w-AlN, point defect O_N, charge 0, spin 1/2, about Cs symmetry, nucleus: Al with 4 N at 1.87 to 1.90 Å, 3.12 Å from the atom with the most spin, mean of 2 alike
functional: DD-PBE0 on HSE06 geometries
remark: this charge is never the stable one
quadrupole coupling constant CQ(²⁷Al): 2.11 MHz
N↑ − N↓ in the atom's Voronoi cell: 0.012 electrons

amorphous In-Ga-Zn oxide (In:Ga:Zn = 1:3:6), In atom (bonded to 5 O; 3.59 Å from the defect) at an O vacancy (charge +2; the missing O was bonded to 2 In, 1 Ga and 1 Zn; nearest metals In at 2.0 Å, Zn at 2.2 Å, Ga at 2.3 Å, In at 2.7 Å and Zn at 3.3 Å)
functional: LAK on r2SCAN geometries
remark: such values missed their lab check, which had only other elements; a learned potential made the glass; includes a lasting rearrangement of the glass
¹¹⁵In NQCC (C_Q): 272 MHz

F occupying the oxygen site in amorphous 2:1:1 In-Ga-Zn oxide, charge +1, as a fluoride ion, with F bonded to Zn at 1.97 Å, Zn at 2.09 Å, In at 2.31 Å
functional: r²SCAN
remark: a learned potential made the glass
highest harmonic wavenumber of the defect with the host atoms frozen: 373 cm⁻¹
Bader charge of that F: -0.79 e

NH2/NH-terminated amorphous Si3N4 (4.3 NH2/nm², 4.3 NH/nm²), reaction N-H* + HfCl4 → N-HfCl3* + HCl at a full inhibitor layer of butyltrihydroxysilane (bound by Si(nBu)(OH)3 + NH2* → SiC4H11O3* + NH3; 3.4 per nm²), less one molecule per cell,, slab cell with a surface area of 1.16 nm²
functional: HSE06-D3(BJ)//r2SCAN+rVV10
remark: not checked against measurements; its edge-sharing tetrahedra may be unusually reactive; one patch of a glass that a learned potential made; the reference layer relaxed to a lower form; the separated products may be too high; the slab has a lower form
ΔE, separated reactants → separated products: 0.52 eV

alpha-Al2O3 (R-3c, no. 167), interstitial Br diffusion, path: the lowest for long-range travel, charge -1
functional: GGA-PBEsol
remark: not checked against measurements
lowest principal value of the migration dipole tensor, P_saddle − ⟨P_ground⟩ with the ground state averaged over its orientations (positive when it dilates the lattice): -7.5 eV
second-largest eigenvalue of the migration dipole tensor P_sad − ⟨Pgs⟩, ground state averaged over its orientations, positive sign for dilation: -3.7 eV
largest eigenvalue of ΔPij = Pij(saddle) − ⟨Pij(ground state)⟩ averaged over orientations (positive for lattice expansion): 3.3 eV

cyclo[CH(SiCl)CHCHCHCH] adsorbed on Si/Ti-terminated C54-TiSi2(131) (axes a < b < c)
functional: r2SCAN+rVV10//rev-vdW-DF2
remark: the same calculation in rev-vdW-DF2 missed its lab check; some starts fell apart, so it may be short-lived
formation energy relative to HCl(g), SiH4(g), CH4(g) and H2(g): 3.73 eV

1H-WS2 monolayer, free-standing, with one top-side S point vacancy and one Sn atom, at the site where it settles coming from above
functional: r2SCAN+rVV10
remark: this method missed its lab check
signed height from the midplane of the layer, positive above: 2.36 Å

InGaZnO4 (amorphous, low density, 5.53 g/cm³), O atom (bonded to 1 In, 1 Ga and 2 Zn; to 1 In and 3 Zn without the defect; 3.07 Å from the defect) at interstitial H (charge -1; as H on metal; nearest metals Zn at 1.6 Å, Zn at 1.7 Å, In at 3.2 Å, In at 3.4 Å and Zn at 3.4 Å)
functional: HSE06 on r2SCAN geometries
remark: such values missed their lab check; a learned potential made the glass; usually not the lowest form at this charge
¹⁷O quadrupolar coupling constant C_Q: -3.11 MHz

organosilicate glass (SiCOH) with one methyl group to each Si (modelled as Si22C22O33H66), reaction Si-O + H2O → Si-OH + H-O of one molecule with one Si-O bond, at one 1.63 Å bond picked as typical, with the attacked Si bonded to 3 O and 1 C, and the leaving O to 2 Si at an angle of 130° to the bond, at the transition state
functional: r2SCAN+rVV10
remark: the glass is a bond-switching model
magnitude of the imaginary frequency with all other glass atoms fixed: 768 cm⁻¹
r(Si_attacked–O_leaving): 1.95 Å
distance between the attacked Si and the O of the molecule: 1.81 Å
interatomic distance between the reacting molecule's O and the migrating H: 1.13 Å
distance between the leaving O and the transferred H: 1.28 Å

In at the Σ13 (320)[001] symmetric tilt grain boundary in fcc Cu, 1 solute atom per 0.69 nm²
functional: r²SCAN
remark: only its sign was checked against measurements
solute-induced change in the work of separation per solute atom in the Rice-Wang model, solute staying where cleavage leaves it (negative = embrittling): -0.34 eV
segregation-induced change in ideal work of fracture per unit area, solute staying at its as-cleaved site: -0.08 J/m2

bare NiAl(110), surface Al atom (bonded to 6 Ni and 2 Al, and to 2 F and N of the adsorbate; 0.4 Å above the adsorbate-free surface's top heavy atom) beside reacted NF3 (split into N (on Al and Ni) and 3 × F (on Al)), coverage 1.08 per nm²
functional: PBEsol ΔSCF on r2SCAN+rVV10 geometries
remark: its lab check passed, but had no case like this; other products may be lower
ΔBE(Al 2p3/2) vs. the substrate peak: 1.48 eV

outward migration of phosphorus at the Al/Sc-terminated (111) surface of Al3Sc, phosphorus at 1.1 atoms/nm², resurfacing from the most favorable site at most 2.15 Å deep to the most favorable surface site
functional: rev-vdW-DF2
remark: not checked against measurements; a host atom moved far off its site; metastable, as a structure with a displaced host atom lies over 1 eV lower; only for the fall into a nearer minimum, so the whole way out may be far slower; the saddle leads to a state with a displaced host atom
pre-exponential factor k0 of the rate coefficient at 300 °C: 5.6e+12 s⁻¹